Computed values

[DFT-r2SCAN] CNNb2(10-11) [P63/mmc]: E_surf = 2.16 J/m2
[DFT-r2SCAN] Cs8Zn3BeTi4O16 [I-4]: crystal density = 4.83 g/cm³, decomposition energy (negative if stable) = 18 meV/atom, cohesive energy of the solid = 4.87 eV/atom